DFT results

compound  symmetry  theory  result
Zr4HfO  C2/c, No. 15  r2SCAN meta-GGA  intrinsic coherence length ξ0 from r²SCAN 498 nm; defect-free London length λL with the r2SCAN functional 109 nm; electron–phonon coupling constant times mean square phonon energy in r2SCAN 161 meV²; logarithmic average phonon frequency ω_log in r2SCAN 14.8 meV
GaTiGe  Cmcm, No. 63  r2SCAN meta-GGA  intrinsic coherence length ξ0 from r²SCAN 1131 nm; defect-free London length λL with the r2SCAN functional 51 nm; electron–phonon coupling constant times mean square phonon energy in r2SCAN 210 meV²; Allen–Dynes logarithmic average frequency 19.2 meV
Zn2Cu4Dy  I4/mmm, No. 139  r2SCAN meta-GGA  intrinsic coherence length ξ0 from r²SCAN 2117 nm; defect-free London length λL with the r2SCAN functional 41 nm; electron–phonon coupling constant times mean square phonon energy 94.9 meV²; logarithmic average phonon frequency ω_log in r2SCAN 12.8 meV
BiSc2O  P4/nmm, No. 129  r2SCAN meta-GGA  intrinsic coherence length ξ0 from r²SCAN 2097 nm; London magnetic penetration depth of the defect-free crystal 71 nm; electron–phonon coupling constant times mean square phonon energy in r2SCAN 251 meV²; logarithmic average phonon frequency ω_log in r2SCAN 18.0 meV
SrCaAl4  F-43m  r2SCAN meta-GGA  intrinsic coherence length ξ0 from r²SCAN 1949 nm; defect-free London length λL with the r2SCAN functional 42 nm; electron–phonon coupling constant times mean square phonon energy in r2SCAN 231 meV²; logarithmic average phonon frequency ω_log in r2SCAN 21.9 meV
Ga3ZnZr4  Pmm2, No. 25  r2SCAN meta-GGA  intrinsic coherence length ξ0 from r²SCAN 1255 nm; defect-free London length λL with the r2SCAN functional 62 nm; electron–phonon coupling constant times mean square phonon energy in r2SCAN 116 meV²; Allen–Dynes logarithmic average frequency 13.9 meV
hafnium lead carbide  P6_3/mmc, No. 194  r2SCAN meta-GGA  intrinsic coherence length ξ0 from r²SCAN 2012 nm; defect-free London length λL with the r2SCAN functional 44 nm; electron–phonon coupling constant times mean square phonon energy in r2SCAN 320 meV²; Allen–Dynes logarithmic average frequency 15.4 meV
Rh3Nd3Si  C2/m, No. 12  r2SCAN meta-GGA  intrinsic coherence length ξ0 from r²SCAN 1006 nm; defect-free London length λL with the r2SCAN functional 96 nm; electron–phonon coupling constant times mean square phonon energy 89.5 meV²; logarithmic average phonon frequency ω_log in r2SCAN 10.3 meV